Computed values

Formula; Space group; Method; Result
LiSc2SbO6; R3; r²SCAN shifted to the HSE06 gap; "E_onset (direct absorption, α = 1/μm) 5.73 eV; computed offset of the absorption onset above the band gap 0.08 eV; E_onset (direct absorption, α = 10/μm) 6.06 eV; absorption coefficient at 589 nm from direct transitions 0.00 per μm; ideal solar cell efficiency η (thickness L = 0.5 μm, direct absorption) 0.0 %"
Ba1 Rh2 Zn3; P6/mmm; DFT (r2SCAN); density of states at the Fermi energy 0.25 per eV per atom
KIBr; C2/m; r²SCAN+rVV10 shifted to the HSE06 gap; "real part of the refractive index for E ∥ b at 589 nm 1.68; 589 nm refractive index for polarization 21° off the c-axis 1.68; index of refraction at 17° to the a-axis for a wavelength of 589 nm 2.90"
Yb2MnS4 thiospinel; -; DFT (r2SCAN); computed band gap in the presence of spin-orbit coupling 0.00 eV
Pd4CuSb2; P4/mmm; DFT (r2SCAN); "hyperbolic bandwidth 0.00 eV; average interband ε₂ between 800 and 2500 nm 14"
Ca2 Ce1 Hf1 P4; P2/m; DFT (r2SCAN); E_form -1.5 eV/atom
KPbScBr6; P-31c; r²SCAN+rVV10; "Sc–Br nearest-neighbor distance 2.66 Å; Pb–Br nearest-neighbor distance 3.01 Å; K–Br nearest-neighbor distance 3.22 Å"
Ba2 Se5 Zn1 Zr1; Cmc21; r²SCAN+rVV10; "n(Ba 5p) per atom summed over filled states 6.0; occupied Ba 5p band center relative to the valence band maximum -12.32 eV; n(Zn 3d) per atom summed over filled states 10; occupied Zn 3d band center relative to the valence band maximum -6.29 eV; n(Zr 4d) per atom summed over filled states 2.6; n(Se 4p) per atom summed over filled states 5.1"